compound  symmetry  functional  formation energy from the elements [eV per atom]
BaHgF4  C2/m  r2SCAN meta-GGA  -2.85
Na2Au  I4/mcm  r2SCAN meta-GGA  -0.28
Ca(OH)I  Pnma  r2SCAN+rVV10  -2.01
MnBrCl  P21/c  r2SCAN+rVV10  -1.44